First-principles data

Formula, Symmetry, System, Functional, Lowest optical-branch frequency at the BZ center (negative for an imaginary mode) [cm^-1]
Ga3CoSc4, "Pmm2, orthorhombic", -, PET-OMat-S (machine-learned potential), 48.43
C14H16Ag2N6O8, P-1, at 2 GPa, rVV10, 43.75
Fe2WV2, "R-3m, rhombohedral", -, PBEsol, 197.6
Ge2Sn2STe3, Pmmm, -, PET-OMAD-S (machine-learned potential), -144.3